Relaxed structures from a DFT study of P substituting for Si at the coincidence interface of B20 CoSi(001) with Ta-terminated WC-type TaN(0001)

They can include metastable forms and reference structures, such as a clean host or a free molecule. Learned potentials proposed many of the starting structures, and made any amorphous part.

A periodic cell (Co80N63PSi79Ta84), relaxed in r2SCAN with the first 74 atoms held:
307
Lattice="8.7644 0 0 -4.3822 17.5288 0 -0.3116 -1.0505 22.454" pbc="T T T"
Co 3.882 3.992 0.503
Co -0.502 4.121 0.508
Co 3.947 8.681 0.545
Co -0.561 8.758 0.528
Si 7.466 1.862 0.631
Si 3.067 6.29 0.577
Si -1.336 6.476 0.585
Si 2.982 1.716 0.663
Si 3.086 10.933 0.671
Si -1.466 11.014 0.71
Co -0.606 13.179 0.732
Co -0.593 17.106 0.742
Co 4.016 17.264 0.721
Co 4.055 13.082 0.756
Si 3.081 15.164 0.82
Si 1.692 13.062 0.906
Si -1.637 15.138 0.925
Si 1.684 17.248 0.906
Si 1.688 8.6 0.998
Si 1.69 4.043 1.128
Si 6.053 4.155 1.085
Co 0.833 6.434 1.306
Co 5.19 6.435 1.349
Si 6.054 8.641 1.275
Co 0.816 10.894 1.315
Co 5.2 1.917 1.366
Co 0.803 1.946 1.489
Co 0.853 15.151 1.524
Si -2.711 17.23 1.525
Co 5.17 10.843 1.577
Si -2.705 12.961 1.594
Co -3.662 15.147 1.78
N -0.018 4.941 19.437
N -0.019 -0.039 19.543
N 2.909 -0.026 19.532
N 5.828 0.007 19.532
N 7.292 2.448 19.5
N 1.429 2.474 19.473
N 4.379 2.505 19.486
N 2.913 4.954 19.464
N 5.825 4.983 19.461
N -1.473 7.415 19.494
N 1.437 7.44 19.463
N 4.38 7.473 19.518
N 0.001 9.927 19.483
N 2.921 9.933 19.542
N -2.922 9.959 19.544
N -1.463 12.439 19.6
N 1.44 12.474 19.552
N 4.381 12.469 19.633
N -2.93 14.991 19.624
N 0.008 15.025 19.561
N 2.909 14.967 19.618
Ta -1.467 4.138 20.834
Ta 2.89 1.722 20.862
Ta 2.886 6.648 20.875
Ta -1.422 9.074 20.869
Ta 4.372 -0.806 21.004
Ta 7.263 -0.847 20.96
Ta 0.023 1.628 21.005
Ta 5.803 1.726 21.044
Ta 1.437 4.118 21.017
Ta 4.364 4.226 20.956
Ta 0.008 6.552 20.969
Ta 5.821 6.644 21.05
Ta 1.441 9.048 21.025
Ta 4.381 9.159 21.033
Ta 0.008 11.543 21.02
Ta 2.894 11.606 20.99
Ta -1.439 14.159 20.99
Ta 1.46 -0.855 21.132
Ta 1.414 14.095 21.057
Ta -2.907 11.592 21.153
Ta 4.412 14.145 21.185
Co -1.411 5.434 2.616
Co 2.982 5.397 2.646
Co 7.33 0.991 2.731
Si 3.874 3.236 2.729
Si -0.543 3.273 2.731
Si -0.502 7.726 2.711
Si 3.848 7.703 2.72
Co 2.939 9.838 2.706
Co -1.395 9.888 2.748
Co 3.013 1.008 2.82
Si -0.475 12.098 2.871
Si 3.816 12.076 2.915
Co 2.932 14.158 2.883
Si -0.493 16.386 2.944
Co -1.394 14.206 2.982
Si 3.788 16.434 2.965
Si 0.837 5.48 3.458
Si 5.227 5.477 3.475
Si 0.831 9.891 3.534
Si 5.232 1.048 3.58
Si 0.818 1.073 3.635
Co 1.726 3.215 3.599
Co 6.099 3.21 3.575
Co 1.714 7.644 3.581
Co 6.107 7.645 3.577
Si 5.218 9.874 3.629
Si 0.84 14.216 3.711
Co -2.661 12.002 3.789
Co 1.7 11.994 3.785
Si -3.566 14.227 3.823
Co 1.703 16.344 3.804
Co -2.665 16.363 3.827
Co -0.492 4.163 4.834
Co 3.912 4.156 4.836
Si -1.357 6.31 4.875
Si 3.024 6.304 4.866
Co 3.895 8.542 4.895
Co -0.493 8.557 4.885
Co 3.912 -0.229 5.038
Co 8.269 -0.227 5.04
Si 3.021 1.908 4.973
Si 7.394 1.909 4.964
Si 3.015 10.665 5.046
Si -1.346 10.679 5.056
Co -0.482 12.906 5.087
Co 3.882 12.896 5.085
Si 3.009 15.045 5.149
Si -1.357 15.055 5.162
Si 1.635 4.12 5.686
Si 6.042 4.1 5.697
Co 0.76 6.361 5.729
Co 5.168 6.363 5.743
Si 1.643 8.493 5.749
Co 0.764 1.971 5.829
Co 5.182 1.951 5.823
Si 6.048 8.489 5.776
Si 1.626 -0.274 5.899
Co 0.768 10.71 5.922
Co 5.153 10.72 5.93
Si 1.65 12.843 5.944
Si 1.652 17.232 5.898
Si -2.73 12.851 5.955
Co -3.62 15.109 6.023
Co 0.782 15.09 6.002
Si 3.848 3.286 7.043
Co -1.425 5.417 6.995
Co 2.957 5.427 6.978
Co 2.954 1.056 7.127
Co 7.349 1.056 7.133
Si -0.565 3.288 7.146
Si 3.85 7.654 7.122
Si -0.561 7.635 7.175
Co -1.422 9.768 7.179
Co 2.944 9.768 7.159
Si -0.544 12.011 7.333
Si 3.835 12.011 7.348
Co -1.436 14.177 7.295
Co 2.954 14.17 7.285
Si -0.541 16.428 7.284
Si 3.835 16.45 7.368
Si 0.759 5.454 7.836
Si 5.239 5.48 7.846
Co 1.683 3.286 7.913
Si 5.231 1.123 7.989
Si 0.765 1.152 8.02
Co 6.105 3.223 7.98
Co 1.656 7.576 7.95
Co 6.106 7.557 8.04
Si 0.798 9.786 8.042
Si 5.225 9.822 8.04
Si 0.829 14.232 8.14
Co -2.698 16.443 8.148
Co 1.691 11.926 8.168
Co -2.673 11.96 8.2
Si -3.587 14.256 8.155
Co 1.73 16.39 8.181
Co 3.905 4.189 9.09
Si 3.003 6.288 9.245
Co 3.887 -0.134 9.334
Si 3.012 1.982 9.293
Co -0.573 4.204 9.308
Co 3.884 8.506 9.276
Co -0.519 8.464 9.418
Co -0.51 12.949 9.487
Co 3.85 12.942 9.522
Co 8.239 -0.073 9.553
Si -1.379 15.172 9.604
Si 2.996 10.579 9.664
Si -1.369 10.682 9.744
Si 2.988 15.11 9.847
Si 7.366 2.102 9.934
P 1.907 4.191 9.919
Si -1.392 6.295 9.901
Si 5.97 4.244 10.021
Co 5.022 2.135 10.121
Co 0.909 2.244 10.12
Co 0.907 6.119 10.056
Co 5.015 6.316 10.081
Si 1.717 8.266 10.12
Si 5.976 -0.063 10.204
Si 1.725 0.041 10.17
Si 5.975 8.402 10.161
Si -2.748 12.978 10.25
Co 0.809 10.5 10.302
Co 5.183 10.643 10.299
Si 1.616 12.792 10.252
Co 0.734 15.19 10.312
Co -3.536 15.271 10.329
Ta 4.359 4.158 12.11
Ta 2.916 6.687 12.136
Ta 2.909 1.588 12.154
Ta 7.335 4.067 12.225
Ta 1.435 4.154 12.246
Ta -1.436 9.255 12.223
Ta -1.453 14.174 12.246
Ta -0.011 1.529 12.268
Ta 5.856 1.597 12.324
Ta -0.01 6.705 12.263
Ta 5.882 6.669 12.3
Ta 4.346 9.159 12.255
Ta 2.932 11.649 12.258
Ta 0.003 11.759 12.316
Ta 4.359 14.083 12.334
Ta 2.933 16.574 12.278
Ta -0.006 16.681 12.282
Ta 1.476 9.251 12.401
Ta -2.933 11.669 12.446
Ta 1.485 14.178 12.419
Ta -2.964 16.596 12.441
N 2.916 4.985 13.65
N 1.452 2.434 13.686
N 4.371 2.458 13.67
N 7.315 2.456 13.742
N -0.016 5.009 13.706
N 5.841 4.956 13.664
N -1.46 7.526 13.731
N 1.459 7.496 13.728
N 4.388 7.484 13.719
N -0.01 -0.084 13.821
N 5.834 -0.076 13.769
N 2.91 -0.049 13.765
N -0.014 10.029 13.777
N 2.941 9.999 13.79
N 5.839 9.973 13.771
N -1.461 12.511 13.82
N 1.455 12.479 13.814
N -2.927 14.937 13.814
N -0.011 14.997 13.783
N 2.936 14.963 13.839
N 4.387 12.467 13.853
Ta 2.914 1.63 15.139
Ta 1.453 4.134 15.126
Ta 4.374 4.133 15.101
Ta 7.298 4.134 15.134
Ta 2.919 6.641 15.123
Ta -0.006 1.623 15.178
Ta 5.834 1.624 15.175
Ta 5.838 6.641 15.153
Ta -0.005 6.651 15.151
Ta 1.459 9.15 15.209
Ta 4.383 9.142 15.193
Ta -1.464 9.151 15.181
Ta -0.004 11.658 15.232
Ta 2.92 11.65 15.234
Ta -1.463 14.152 15.236
Ta -2.926 16.643 15.248
Ta 2.914 16.646 15.224
Ta -0.008 16.654 15.207
Ta -2.921 11.649 15.264
Ta 1.456 14.149 15.258
Ta 4.38 14.142 15.267
N 2.914 -0.04 16.649
N 1.452 2.466 16.596
N 4.372 2.47 16.591
N 7.295 2.458 16.608
N -0.004 4.964 16.582
N 2.914 4.965 16.569
N 5.83 4.967 16.579
N -1.47 7.466 16.608
N 1.457 7.466 16.605
N 4.377 7.469 16.608
N -0.004 9.976 16.647
N -0.009 -0.048 16.667
N 5.834 -0.04 16.652
N 2.923 9.975 16.658
N 5.836 9.972 16.662
N -1.466 12.483 16.698
N 1.459 12.479 16.689
N 4.378 12.479 16.713
N -2.928 14.976 16.71
N -0.008 14.987 16.686
N 2.92 14.978 16.704
Ta 2.91 1.635 18.043
Ta -1.476 4.129 18.018
Ta 1.45 4.132 18.038
Ta 4.371 4.139 18.029
Ta -0.01 6.623 18.042
Ta 2.914 6.628 18.03
Ta -0.014 1.626 18.074
Ta 5.83 1.636 18.076
Ta 5.83 6.633 18.061
Ta -1.469 9.126 18.066
Ta 1.458 9.13 18.087
Ta 4.379 9.135 18.101
Ta -0.005 11.637 18.12
Ta 2.919 11.638 18.132
Ta -1.465 14.148 18.148
Ta 1.454 14.149 18.146
Ta -2.932 16.654 18.145
Ta -0.009 16.666 18.109
Ta 2.911 16.654 18.117
Ta -2.927 11.64 18.164
Ta 4.377 14.145 18.188

A periodic cell (Co80N63PSi79Ta84), relaxed in r2SCAN with the first 74 atoms held:
307
Lattice="8.7644 0 0 -4.3822 17.5288 0 -0.3116 -1.0505 22.454" pbc="T T T"
Co 3.882 3.992 0.503
Co -0.502 4.121 0.508
Co 3.947 8.681 0.545
Co -0.561 8.758 0.528
Si 7.466 1.862 0.631
Si 3.067 6.29 0.577
Si -1.336 6.476 0.585
Si 2.982 1.716 0.663
Si 3.086 10.933 0.671
Si -1.466 11.014 0.71
Co -0.606 13.179 0.732
Co -0.593 17.106 0.742
Co 4.016 17.264 0.721
Co 4.055 13.082 0.756
Si 3.081 15.164 0.82
Si 1.692 13.062 0.906
Si -1.637 15.138 0.925
Si 1.684 17.248 0.906
Si 1.688 8.6 0.998
Si 1.69 4.043 1.128
Si 6.053 4.155 1.085
Co 0.833 6.434 1.306
Co 5.19 6.435 1.349
Si 6.054 8.641 1.275
Co 0.816 10.894 1.315
Co 5.2 1.917 1.366
Co 0.803 1.946 1.489
Co 0.853 15.151 1.524
Si -2.711 17.23 1.525
Co 5.17 10.843 1.577
Si -2.705 12.961 1.594
Co -3.662 15.147 1.78
N -0.018 4.941 19.437
N -0.019 -0.039 19.543
N 2.909 -0.026 19.532
N 5.828 0.007 19.532
N 7.292 2.448 19.5
N 1.429 2.474 19.473
N 4.379 2.505 19.486
N 2.913 4.954 19.464
N 5.825 4.983 19.461
N -1.473 7.415 19.494
N 1.437 7.44 19.463
N 4.38 7.473 19.518
N 0.001 9.927 19.483
N 2.921 9.933 19.542
N -2.922 9.959 19.544
N -1.463 12.439 19.6
N 1.44 12.474 19.552
N 4.381 12.469 19.633
N -2.93 14.991 19.624
N 0.008 15.025 19.561
N 2.909 14.967 19.618
Ta -1.467 4.138 20.834
Ta 2.89 1.722 20.862
Ta 2.886 6.648 20.875
Ta -1.422 9.074 20.869
Ta 4.372 -0.806 21.004
Ta 7.263 -0.847 20.96
Ta 0.023 1.628 21.005
Ta 5.803 1.726 21.044
Ta 1.437 4.118 21.017
Ta 4.364 4.226 20.956
Ta 0.008 6.552 20.969
Ta 5.821 6.644 21.05
Ta 1.441 9.048 21.025
Ta 4.381 9.159 21.033
Ta 0.008 11.543 21.02
Ta 2.894 11.606 20.99
Ta -1.439 14.159 20.99
Ta 1.46 -0.855 21.132
Ta 1.414 14.095 21.057
Ta -2.907 11.592 21.153
Ta 4.412 14.145 21.185
Co -1.404 5.434 2.615
Co 2.989 5.396 2.646
Co 7.336 0.993 2.732
Si 3.881 3.237 2.731
Si -0.536 3.274 2.733
Si -0.495 7.728 2.71
Si 3.854 7.705 2.72
Co 2.944 9.84 2.706
Co -1.389 9.89 2.746
Co 3.019 1.01 2.821
Si -0.47 12.102 2.87
Si 3.821 12.08 2.914
Co 2.936 14.161 2.885
Si -0.487 16.39 2.945
Co -1.389 14.208 2.982
Si 3.794 16.437 2.968
Si 0.845 5.481 3.459
Si 5.236 5.478 3.472
Si 0.838 9.895 3.532
Si 0.825 1.076 3.637
Si 5.24 1.052 3.582
Co 1.734 3.217 3.601
Co 6.108 3.211 3.577
Co 1.72 7.644 3.583
Co 6.117 7.648 3.574
Si 5.226 9.878 3.627
Si 0.846 14.222 3.711
Co -2.655 12.006 3.788
Co 1.706 11.999 3.785
Si -3.559 14.231 3.823
Co 1.71 16.349 3.807
Co -2.659 16.367 3.828
Co -0.479 4.166 4.835
Co 3.928 4.158 4.84
Si -1.339 6.314 4.873
Si 3.032 6.305 4.865
Co 3.905 8.546 4.892
Co -0.479 8.56 4.883
Co 3.924 -0.223 5.041
Co 8.277 -0.222 5.045
Si 3.034 1.913 4.976
Si 7.407 1.914 4.97
Si 3.025 10.67 5.043
Si -1.334 10.684 5.051
Co -0.473 12.912 5.086
Co 3.892 12.901 5.084
Si 3.018 15.05 5.149
Si -1.347 15.062 5.162
Si 1.647 4.123 5.689
Si 6.064 4.107 5.697
Co 0.774 6.359 5.741
Co 5.184 6.372 5.724
Si 1.655 8.497 5.747
Co 0.773 1.972 5.829
Co 5.202 1.962 5.829
Si 6.064 8.497 5.769
Si 1.638 -0.268 5.902
Co 0.779 10.716 5.916
Co 5.165 10.726 5.926
Si 1.66 12.851 5.941
Si 1.666 17.241 5.903
Si -2.719 12.857 5.954
Co -3.61 15.115 6.023
Co 0.791 15.097 6.002
Si 3.866 3.289 7.044
Co -1.397 5.421 6.999
Co 2.976 5.431 6.978
Co 2.97 1.063 7.13
Co 7.366 1.066 7.148
Si 3.866 7.662 7.11
Si -0.537 3.298 7.166
Si -0.537 7.643 7.178
Co -1.407 9.773 7.173
Co 2.962 9.776 7.155
Si -0.532 12.019 7.332
Si 3.849 12.018 7.344
Co -1.424 14.184 7.295
Co 2.965 14.176 7.285
Si -0.528 16.437 7.29
Si 3.847 16.455 7.368
Si 5.259 5.504 7.804
Co 1.706 3.278 7.891
Si 0.786 5.446 7.873
Co 1.677 7.588 7.944
Si 5.244 1.135 7.989
Si 0.786 1.158 8.03
Co 6.143 3.239 8.023
Co 6.132 7.564 8.038
Si 0.814 9.8 8.034
Si 5.245 9.829 8.034
Si 0.839 14.238 8.139
Co 1.704 11.937 8.162
Co -2.659 11.965 8.199
Si -3.574 14.261 8.155
Co -2.683 16.447 8.151
Co 1.738 16.395 8.181
Co 3.999 4.207 9.074
Si 3.033 6.293 9.233
Co 3.901 -0.112 9.339
Si 3.019 2.022 9.306
Co 3.915 8.502 9.266
Co -0.583 4.219 9.361
Co -0.5 8.495 9.415
Co 3.863 12.946 9.519
Co -0.498 12.955 9.489
Co 8.258 -0.091 9.556
Si 3.018 10.591 9.646
Si -1.368 15.18 9.609
Si -1.354 10.692 9.752
Si 2.998 15.11 9.844
Si 7.394 2.056 9.903
Si 1.96 4.227 9.928
Si -1.373 6.339 9.853
P 5.982 4.235 10.039
Co 0.914 2.241 10.142
Co 5.054 2.162 10.113
Co 0.916 6.2 10.06
Co 5.061 6.283 10.071
Si 1.766 8.308 10.097
Si 5.984 -0.067 10.207
Si 1.746 0.047 10.171
Si 5.988 8.405 10.164
Si -2.736 12.979 10.25
Co 0.835 10.509 10.297
Co 5.193 10.644 10.296
Si 1.629 12.795 10.25
Co 0.745 15.194 10.312
Co -3.526 15.268 10.331
Ta 4.356 4.155 12.089
Ta 2.9 6.654 12.128
Ta 2.903 1.595 12.153
Ta 7.301 4.062 12.208
Ta 4.335 9.156 12.248
Ta -1.444 9.253 12.229
Ta -1.455 14.172 12.248
Ta -0.021 1.527 12.274
Ta 5.849 1.585 12.326
Ta 1.403 4.145 12.294
Ta -0.037 6.682 12.264
Ta 5.87 6.688 12.304
Ta 2.928 11.643 12.258
Ta 0.001 11.755 12.313
Ta 4.358 14.079 12.332
Ta 2.93 16.569 12.28
Ta -0.015 16.679 12.28
Ta 1.465 9.238 12.397
Ta -2.937 11.668 12.445
Ta 1.483 14.175 12.419
Ta -2.969 16.596 12.439
N 2.91 4.977 13.647
N 1.444 2.426 13.694
N 4.363 2.458 13.669
N 7.303 2.454 13.742
N -0.04 4.999 13.714
N 5.828 4.959 13.659
N -1.469 7.524 13.736
N 1.449 7.483 13.72
N 4.376 7.483 13.717
N -0.015 -0.087 13.823
N 2.905 -0.051 13.764
N 5.829 -0.08 13.769
N -0.019 10.026 13.776
N 2.929 9.993 13.786
N 5.831 9.972 13.771
N -1.464 12.508 13.819
N 1.452 12.474 13.812
N -2.93 14.936 13.812
N -0.014 14.994 13.784
N 2.932 14.959 13.84
N 4.383 12.465 13.853
Ta 2.909 1.627 15.14
Ta 1.445 4.13 15.133
Ta 4.367 4.13 15.098
Ta 7.288 4.13 15.134
Ta 2.911 6.638 15.121
Ta -0.013 1.62 15.181
Ta 5.828 1.622 15.176
Ta -0.013 6.647 15.152
Ta 5.83 6.639 15.154
Ta -1.47 9.15 15.182
Ta 1.452 9.144 15.206
Ta 4.375 9.14 15.191
Ta 2.916 11.647 15.233
Ta -0.008 11.655 15.231
Ta -1.466 14.15 15.236
Ta -2.929 16.64 15.248
Ta 2.91 16.643 15.225
Ta -0.012 16.651 15.207
Ta -2.926 11.646 15.264
Ta 1.453 14.146 15.258
Ta 4.377 14.139 15.266
N 2.911 -0.042 16.649
N 1.448 2.463 16.6
N 4.368 2.468 16.591
N 7.29 2.456 16.609
N -0.011 4.962 16.584
N 2.91 4.963 16.57
N 5.824 4.965 16.578
N -1.475 7.464 16.608
N 1.452 7.464 16.603
N 4.371 7.467 16.607
N -0.007 9.974 16.646
N -0.012 -0.05 16.668
N 5.831 -0.042 16.653
N 2.918 9.973 16.657
N 5.831 9.97 16.661
N -1.469 12.481 16.698
N 1.456 12.476 16.688
N 4.376 12.477 16.713
N -2.93 14.975 16.709
N -0.011 14.985 16.686
N 2.918 14.976 16.704
Ta 2.909 1.634 18.044
Ta -1.479 4.128 18.019
Ta 1.448 4.131 18.04
Ta 4.369 4.138 18.028
Ta -0.012 6.623 18.042
Ta 2.912 6.628 18.03
Ta -0.016 1.625 18.075
Ta 5.828 1.635 18.077
Ta 5.827 6.632 18.06
Ta -1.472 9.126 18.066
Ta 1.456 9.129 18.086
Ta 4.376 9.134 18.1
Ta -0.006 11.636 18.119
Ta 2.917 11.636 18.131
Ta -1.466 14.147 18.148
Ta 1.453 14.148 18.146
Ta -2.933 16.653 18.145
Ta -0.01 16.665 18.109
Ta 2.909 16.653 18.117
Ta -2.929 11.64 18.164
Ta 4.376 14.143 18.188

A periodic cell (Co80N63PSi79Ta84), relaxed in r2SCAN with the first 74 atoms held:
307
Lattice="8.7644 0 0 -4.3822 17.5288 0 -0.3116 -1.0505 22.454" pbc="T T T"
Co 3.882 3.992 0.503
Co -0.502 4.121 0.508
Co 3.947 8.681 0.545
Co -0.561 8.758 0.528
Si 7.466 1.862 0.631
Si 3.067 6.29 0.577
Si -1.336 6.476 0.585
Si 2.982 1.716 0.663
Si 3.086 10.933 0.671
Si -1.466 11.014 0.71
Co -0.606 13.179 0.732
Co -0.593 17.106 0.742
Co 4.016 17.264 0.721
Co 4.055 13.082 0.756
Si 3.081 15.164 0.82
Si 1.692 13.062 0.906
Si -1.637 15.138 0.925
Si 1.684 17.248 0.906
Si 1.688 8.6 0.998
Si 1.69 4.043 1.128
Si 6.053 4.155 1.085
Co 0.833 6.434 1.306
Co 5.19 6.435 1.349
Si 6.054 8.641 1.275
Co 0.816 10.894 1.315
Co 5.2 1.917 1.366
Co 0.803 1.946 1.489
Co 0.853 15.151 1.524
Si -2.711 17.23 1.525
Co 5.17 10.843 1.577
Si -2.705 12.961 1.594
Co -3.662 15.147 1.78
N -0.018 4.941 19.437
N -0.019 -0.039 19.543
N 2.909 -0.026 19.532
N 5.828 0.007 19.532
N 7.292 2.448 19.5
N 1.429 2.474 19.473
N 4.379 2.505 19.486
N 2.913 4.954 19.464
N 5.825 4.983 19.461
N -1.473 7.415 19.494
N 1.437 7.44 19.463
N 4.38 7.473 19.518
N 0.001 9.927 19.483
N 2.921 9.933 19.542
N -2.922 9.959 19.544
N -1.463 12.439 19.6
N 1.44 12.474 19.552
N 4.381 12.469 19.633
N -2.93 14.991 19.624
N 0.008 15.025 19.561
N 2.909 14.967 19.618
Ta -1.467 4.138 20.834
Ta 2.89 1.722 20.862
Ta 2.886 6.648 20.875
Ta -1.422 9.074 20.869
Ta 4.372 -0.806 21.004
Ta 7.263 -0.847 20.96
Ta 0.023 1.628 21.005
Ta 5.803 1.726 21.044
Ta 1.437 4.118 21.017
Ta 4.364 4.226 20.956
Ta 0.008 6.552 20.969
Ta 5.821 6.644 21.05
Ta 1.441 9.048 21.025
Ta 4.381 9.159 21.033
Ta 0.008 11.543 21.02
Ta 2.894 11.606 20.99
Ta -1.439 14.159 20.99
Ta 1.46 -0.855 21.132
Ta 1.414 14.095 21.057
Ta -2.907 11.592 21.153
Ta 4.412 14.145 21.185
Co -1.405 5.44 2.618
Co 2.988 5.402 2.648
Co 7.336 1.001 2.735
Si 3.882 3.244 2.733
Si -0.536 3.281 2.735
Si -0.498 7.732 2.709
Si 3.852 7.71 2.718
Co 2.943 9.846 2.705
Co -1.392 9.896 2.745
Co 3.017 1.017 2.822
Si -0.472 12.111 2.866
Si 3.821 12.089 2.909
Co 2.935 14.171 2.885
Si -0.488 16.398 2.945
Co -1.392 14.217 2.981
Si 3.795 16.445 2.967
Si 0.844 5.492 3.461
Si 5.236 5.487 3.476
Si 0.835 9.906 3.527
Si 0.825 1.089 3.639
Si 5.239 1.064 3.584
Co 1.733 3.229 3.603
Co 6.107 3.223 3.582
Co 1.718 7.654 3.581
Co 6.113 7.655 3.577
Si 5.223 9.887 3.625
Si 0.843 14.238 3.71
Co -2.659 12.019 3.784
Co 1.704 12.016 3.774
Si -3.559 14.246 3.824
Co -2.661 16.382 3.829
Co 1.708 16.365 3.806
Co -0.48 4.184 4.839
Co 3.927 4.173 4.841
Si -1.342 6.326 4.881
Si 3.033 6.319 4.863
Co -0.484 8.573 4.879
Co 3.9 8.558 4.888
Co 3.919 -0.206 5.042
Co 8.277 -0.205 5.044
Si 3.032 1.929 4.979
Si 7.407 1.932 4.973
Si -1.341 10.7 5.04
Si 3.023 10.688 5.028
Co -0.48 12.931 5.079
Co 3.888 12.92 5.077
Si 3.016 15.071 5.147
Si -1.35 15.081 5.161
Si 1.646 4.144 5.69
Si 6.064 4.125 5.708
Co 0.776 6.388 5.748
Co 5.18 6.383 5.739
Si 1.65 8.522 5.739
Co 0.774 1.995 5.833
Co 5.197 1.978 5.828
Si 6.056 8.513 5.765
Si 6.044 -0.266 5.904
Si 1.637 -0.246 5.906
Co 0.773 10.744 5.891
Co 5.158 10.748 5.917
Si -2.721 12.878 5.95
Si 1.656 12.879 5.928
Co -3.612 15.137 6.022
Co 0.787 15.122 6
Si 3.865 3.309 7.046
Co -1.39 5.449 7.015
Co 2.971 5.455 6.978
Co 2.963 1.089 7.14
Co 7.365 1.087 7.144
Si 3.861 7.691 7.104
Co 2.953 9.809 7.141
Si -0.531 3.324 7.177
Si -0.548 7.671 7.176
Co -1.417 9.801 7.155
Si -0.541 12.048 7.32
Si 3.849 12.052 7.329
Co -1.428 14.209 7.295
Co 2.961 14.201 7.279
Si -0.532 16.463 7.296
Si 3.844 16.48 7.372
Si 5.273 5.519 7.837
Co 1.701 3.313 7.908
Si 0.794 5.495 7.879
Si 0.782 1.188 8.035
Si 5.244 1.164 8.001
Co 6.149 3.256 8.002
Co 6.112 7.607 8.031
Co 1.669 7.655 7.971
Si 0.785 9.853 7.992
Si 5.237 9.856 8.028
Co 1.692 11.976 8.141
Si 0.833 14.264 8.137
Co -2.658 11.984 8.199
Si -3.573 14.288 8.152
Co 1.735 16.421 8.185
Co -2.687 16.472 8.157
Co 3.97 4.229 9.066
Si 3.036 6.304 9.188
Co 3.896 -0.086 9.349
Si 3.02 2.055 9.323
Co 3.859 8.548 9.26
Co -0.507 4.27 9.38
Co -0.482 8.525 9.409
Co -0.505 12.977 9.489
Co 3.867 12.979 9.505
Co 8.249 -0.045 9.556
Si 3.036 10.682 9.579
Si -1.371 15.205 9.617
Si -1.353 10.721 9.786
Si 2.995 15.136 9.838
Si 7.383 2.137 9.921
Si 1.951 4.281 9.947
Si -1.375 6.368 9.861
Si 6 4.314 10.037
Co 5.05 2.189 10.135
Co 0.95 6.326 10.079
Co 5.01 6.375 10.077
P 1.775 8.376 10.081
Si 5.986 -0.04 10.21
Si 1.731 0.072 10.177
Co 0.914 2.271 10.155
Si 5.976 8.442 10.15
Co 0.86 10.528 10.25
Si 1.629 12.811 10.243
Co 5.182 10.659 10.285
Si -2.744 12.995 10.251
Co 0.746 15.206 10.315
Co -3.532 15.285 10.332
Ta 4.339 4.151 12.114
Ta 2.898 6.616 12.121
Ta 2.903 1.588 12.161
Ta 7.312 4.04 12.247
Ta 4.347 9.134 12.246
Ta -1.443 9.226 12.231
Ta 2.931 11.622 12.241
Ta -1.447 14.163 12.245
Ta -0.02 1.512 12.275
Ta 5.846 1.584 12.333
Ta 1.389 4.129 12.304
Ta -0.059 6.63 12.285
Ta 5.875 6.634 12.289
Ta 0.015 11.727 12.303
Ta 4.36 14.071 12.329
Ta 2.93 16.564 12.278
Ta -0.009 16.674 12.284
Ta 1.48 9.198 12.36
Ta -2.928 11.655 12.44
Ta 1.486 14.165 12.418
Ta -2.963 16.588 12.44
N 1.444 2.415 13.701
N 4.36 2.448 13.677
N 5.825 4.938 13.678
N -0.038 4.98 13.742
N 2.905 4.968 13.66
N -1.471 7.505 13.737
N 1.445 7.462 13.712
N 4.379 7.464 13.707
N -0.011 -0.099 13.824
N 2.908 -0.06 13.768
N 5.83 -0.089 13.773
N 7.303 2.435 13.758
N -0.011 10.01 13.762
N 2.93 9.976 13.767
N 5.833 9.957 13.765
N -1.459 12.497 13.809
N 1.457 12.462 13.805
N 4.388 12.452 13.843
N -2.927 14.926 13.809
N -0.011 14.984 13.783
N 2.935 14.95 13.836
Ta 2.909 1.617 15.145
Ta 1.445 4.12 15.143
Ta 4.365 4.121 15.108
Ta 7.286 4.118 15.149
Ta 2.911 6.629 15.12
Ta -0.012 1.608 15.186
Ta 5.827 1.611 15.182
Ta -0.013 6.638 15.16
Ta 5.829 6.629 15.153
Ta -1.467 9.139 15.178
Ta 1.454 9.135 15.194
Ta 4.377 9.129 15.184
Ta -0.004 11.644 15.223
Ta 2.919 11.636 15.224
Ta -1.463 14.139 15.233
Ta -2.927 16.63 15.249
Ta -0.011 16.642 15.209
Ta 2.912 16.633 15.225
Ta -2.923 11.636 15.259
Ta 1.456 14.135 15.255
Ta 4.379 14.129 15.263
N 7.29 2.447 16.616
N 1.448 2.455 16.605
N 4.368 2.461 16.596
N -0.01 4.955 16.592
N 2.909 4.958 16.574
N 5.823 4.959 16.584
N -1.476 7.459 16.609
N 1.453 7.46 16.601
N 4.372 7.462 16.605
N -0.005 9.966 16.641
N -0.011 -0.057 16.669
N 2.911 -0.05 16.651
N 5.832 -0.05 16.655
N 2.919 9.965 16.65
N 5.832 9.963 16.657
N -1.467 12.473 16.694
N 1.458 12.468 16.684
N 4.377 12.469 16.708
N -2.929 14.967 16.708
N -0.009 14.977 16.685
N 2.919 14.969 16.702
Ta 2.909 1.629 18.046
Ta -1.479 4.125 18.023
Ta 1.448 4.128 18.043
Ta 4.369 4.135 18.032
Ta -0.012 6.62 18.044
Ta 2.912 6.625 18.029
Ta -0.015 1.62 18.077
Ta 5.828 1.631 18.079
Ta 5.827 6.63 18.061
Ta -1.471 9.123 18.064
Ta 1.457 9.126 18.082
Ta 4.377 9.132 18.097
Ta -0.005 11.632 18.117
Ta 2.918 11.632 18.128
Ta -1.465 14.142 18.147
Ta 1.454 14.144 18.144
Ta -2.933 16.648 18.145
Ta 2.91 16.648 18.118
Ta -0.01 16.66 18.11
Ta -2.928 11.636 18.161
Ta 4.377 14.139 18.186
